First-principles data

We ran transition-state theory on r2SCAN+rVV10 on the reaction Al-O + CH3OH → Al-OCH3 + H-O of one molecule with one Al-O bond in a-LaAlO<sub>3</sub> (Al–O scission at a site chosen as representative, 1.81 Å bond, target Al bound to 4 O, leaving-group O shared by 2 Al and 2 La at 94°, 97° and 158° to the cleaved bond) (remark: not checked against measurements; a learned potential made the glass; other bonds change too; the search is unsure in glasses with a metal; includes the molecule's move from another atom, where it may react more easily; rough, as the saddle's unstable mode wasn't resolved; the attacked bond doesn't fully break; no tunnelling or back reaction) and found that its lg k at 400 °C (rate constant k in s⁻¹, reactant molecule already beside the bond) is 5.2 and its lg k at 900 °C (rate constant k in s⁻¹, reactant molecule already beside the bond) is 8.7.

We ran rev-vdW-DF2 on Al(iPr-amd)I adsorbed on Al-terminated Ni2Al3(10-11) (iPr-amd: N,N'-diisopropylacetamidinate) (remark: this method missed its lab check; some starts fell apart, so it may be short-lived) and found that its formation energy (reference states: Al(s), CH<sub>4</sub>(g), NH<sub>3</sub>(g), HI(g), H<sub>2</sub>(g)) is 2.56 eV.

When Zn_Hf defect near the interface between amorphous HfO<sub>2</sub> and the amorphous In<sub>3</sub>GaZn<sub>2</sub>O<sub>8</sub> beneath it (a-HfO<sub>2</sub> side, 2.5 Å from interface 2, site with 7 O nearest neighbors) is calculated with HSE06 (remark: one site in one model; a metastable level; includes a wider rearrangement of the stack; involves a charge at which the stack's own anions bond to each other; this method missed its lab check; includes rebonding), the mass-weighted atomic displacement on charge capture or emission, ΔQ (0/-1) is 12.7 amu^½ Å.

When a Zn atom (bonded to 6 O; 3.82 Å from the defect) at interstitial H (charge -1; as H on metal; nearest metals Ga at 1.7 Å, Zn at 1.8 Å, Ga at 2.2 Å, Zn at 3.0 Å and Ga at 3.1 Å) in amorphous Ga-Zn-O with Ga:Zn = 2:1 is calculated with LAK on r2SCAN geometries (remark: such values missed their lab check; a learned potential made the glass; usually not the lowest form at this charge), the ⁶⁷Zn quadrupole coupling C_Q (eQV_zz/h) is 9.4 MHz.

When a surface N atom (bonded to 5 Ti, and to Al of the adsorbate; level with the adsorbate-free surface's top heavy atom) beside the adsorbed product of the step AlMe2Cl → AlMeCl* + Me* on bare (100) face of TiN (adsorbed at an areal density of 0.86/nm²) is calculated with r2SCAN+rVV10 (remark: the program warned about the relaxation's electronic state; the product may have lower forms), the d<sub>min</sub>(N–Ti) is 2.12 Å, the longest N–Ti bond length is 2.26 Å and the substrate–adsorbate bond distance d(N–Al) is 1.95 Å.

We ran TASK on a near-interfacial H_i defect in a heterostructure of a-Al<sub>2</sub>O<sub>3</sub> on bixbyite In<sub>2</sub>O<sub>3</sub>(001) (depth 2.6 Å in bixbyite In<sub>2</sub>O<sub>3</sub> (from interface 2), 1 O neighbours at q = +1, 1 In neighbours at q = -1) (remark: one site in one model; shallow levels aren't counted) and found that its q (stable for all E<sub>F</sub> in the bixbyite In<sub>2</sub>O<sub>3</sub> gap) is 1 e.

When Si<sub>i</sub> diffusion in vanadium nitride [No. 187] is calculated with r2SCAN, the net atomic charge of Si from Bader analysis, lowest-energy state is 1.82 e, the magnetic moment of the silicon atom in the minimum-energy configuration is 0 μB, the ΔV<sub>rel</sub> (ground state) is 15.0 Å³ and the nearest silicon-nitrogen separation in the lowest-energy state is 1.69 Å.

We ran one-shot HSE06 on r2SCAN+rVV10 orbitals and geometries on an unsupported (011) nanosheet comprising 8 cationic layers of orthorhombic Pca21-ZrO<sub>2</sub> (c is the polar axis, O adatoms bound as peroxide, 3 per 38 Å² on each surface) (remark: not checked against measurements; includes the effect of the field from its faces' net charge; the bare film is only metastable) and found that its E<sub>ads</sub> per O bound as peroxide (vs. bare film + O<sub>2</sub>, negative if favorable) is 0.574 eV.